First-principles data

Crystal	Space group	Case	Theory	Remark	Result
Zr5CN4	No. 166	-	PBEsol	-	density ρ 7.27 g/cm3; ΔE vs. competing phases 16 meV/atom; total density of states (TDOS) at EF 0.19 per eV per atom
LaCo2Al2	No. 139	(001) surface	r2SCAN	-	work function φ 2.49 eV
YHf6N9	R-3	(0001) surface	r2SCAN	may be polar	surface energy 2.06 J/m^2
CdUO4 (cadmium monouranate)	No. 14	-	r²SCANh	-	calculated smallest direct band-gap energy Eg,dir 3.15 eV; density ρ 7.89 g/cm3